{"formula": "bare copper(111) versus amorphous SiO2, OH coverage 4.1 nm⁻²", "case": "initial uptake of (cyclopentadienyl)tris(dimethylamido)hafnium after the inhibitor (dimethylamino)trimethylsilane (100 Pa; a full layer wherever it stays), precursor pressure at the surface 10 Pa", "xc": "transition-state theory on r2SCAN+rVV10 (no better than guessing on published processes)", "remark": "this method missed its lab check on sticking probabilities; first steps on ideal surfaces, not a film's selectivity; one patch of a glass that a learned potential made; the slab has a lower form; this approach missed its lab check on selectivity; uptake on Cu(111) may be too high; uptake on SiO2 is rough", "log10 of the uptake rate on Cu(111) over that on SiO2 (150 °C)": 29.4, "log10 of the uptake rate on Cu(111) over that on SiO2 (250 °C)": 25.3}